[r2SCAN molecular dynamics] WS2, S PKA, 2H polytype, 3-fold W-coordinated, 150-atom supercell at 0 K, r2SCAN+rVV10 lattice constants, recoil along [-0.18 -0.82 1 0.12], 50° from the nearest bond direction, impact parameter 0.8 Å to the W atom 3.9 Å ahead, single trajectory at a 11.9 eV recoil: distance of the primary knock-on atom (PKA) from its initial position at 3.98 fs = 0.33 angstrom, distance of the primary knock-on atom (PKA) from its initial position at 5.36 fs = 0.44 angstrom, distance of the primary knock-on atom (PKA) from its initial position at 8.24 fs = 0.67 angstrom, distance of the primary knock-on atom (PKA) from its initial position at 13.16 fs = 0.99 angstrom, distance of the primary knock-on atom (PKA) from its initial position at 19.18 fs = 1.30 angstrom, distance of the primary knock-on atom (PKA) from its initial position at 26.4 fs = 1.57 angstrom
[r2SCAN molecular dynamics] AlF3, F PKA, α-AlF3, 2 Al neighbours, 176-atom supercell at 0 K, PKA direction ≈3° from [0001], 54° from the closest bond direction, impact parameter 0.8 Å with the F atom 4.1 Å ahead, single trajectory at E_PKA = 15.7 eV: distance of the primary knock-on atom (PKA) from its initial position at 2.67 fs = 0.34 angstrom, distance of the primary knock-on atom (PKA) from its initial position at 4.46 fs = 0.55 angstrom, distance of the primary knock-on atom (PKA) from its initial position at 6.27 fs = 0.76 angstrom, distance of the primary knock-on atom (PKA) from its initial position at 9.11 fs = 1.06 angstrom, distance of the primary knock-on atom (PKA) from its initial position at 13.31 fs = 1.44 angstrom, distance of the primary knock-on atom (PKA) from its initial position at 21.01 fs = 1.98 angstrom
[r2SCAN molecular dynamics] HfO2, Hf PKA, m-phase baddeleyite, axes a < b < c, monoclinic angle 99°, bound to 7 O, 192-atom cell, 0 K, struck atom sent about 3° off [001], 31° away from pointing at a bonded neighbour, impact parameter 1.1 Å relative to the O atom 1.8 Å in front, one simulation at a recoil energy of 39.1 eV: distance of the primary knock-on atom (PKA) from its initial position at 93.3 fs = 3.64 angstrom, distance of the primary knock-on atom (PKA) from its initial position at 139.5 fs = 3.76 angstrom, distance of the primary knock-on atom (PKA) from its initial position at 205.9 fs = 3.79 angstrom, distance of the primary knock-on atom (PKA) from its initial position at 308.85 fs = 3.67 angstrom, distance of the primary knock-on atom (PKA) from its initial position at 462.59 fs = 3.00 angstrom, distance of the primary knock-on atom (PKA) from its initial position at 695.09 fs = 3.24 angstrom